Computed values

Ru(0001), with a quarter layer of O in hcp hollows (2×2) versus amorphous SiO2 with 4.1 OH per nm², initial uptake of bis(cyclopentadienyl)ruthenium with no inhibitor, precursor partial pressure 10 Pa | transition-state theory on optB88-vdW//r2SCAN+rVV10 (no better than guessing on published processes) (remark: r2SCAN+rVV10 missed its lab check on sticking probabilities; first steps on ideal surfaces, not a film's selectivity; one patch of a glass that a learned potential made; the slab has a lower form; this approach missed its lab check on selectivity; uptake on O-covered Ru may be too high) | log10 of the uptake rate on O-covered Ru over that on SiO2 (150 °C) 14.4 | log10 of the uptake rate on O-covered Ru over that on SiO2 (250 °C) 11.6 | log10 of the uptake rate on O-covered Ru over that on SiO2 (350 °C) 9.6